OFR2 predicts that WBO₄ (I4̄) has a ΔE_f of -1.88 eV per atom. SOGGA gives TaSi₂ (Fddd) a density of states N(E) averaged over approximately E_F ± 0.4 eV of 0.315 states/eV per atom. SevenNet-l3i5 (machine-learned potential) predicts that NaLaNiCuAs2 (P3m1) (1 + 1 superlattice) has a ΔE_f of -0.68 eV per atom. RS-DDH gives Cu2C2N2SeS (Pm) (1 + 1 superlattice) a calculated electronic band gap of 3.85 eV. HSE06 hybrid DFT predicts that Hf₂CuPd (P2₁/m) (4/4 SL) has a ΔE_f of -0.46 eV per atom. r2SCAN meta-GGA predicts that HfBiSb (Pma2) (2/2 SL) has an average distance from Bi to its 5 nearest neighbors of 3.075 Å. rMS-RPBEl predicts that Pd₃Cu₂ (R3̄m) has a density of states N(E) averaged over approximately E_F ± 0.4 eV of 0.905 states/eV per atom. GGA-PBEsol predicts that Mo3W3Ge2 (R-3) (2 + 2 superlattice) has an atomic volume of 14.9 Å³ per atom.